1. Hf3SSe3Te2 (Cm), -1.5% uniaxial strain along [010]: rev-vdW-DF2 theoretical band gap Eg 0.00 eV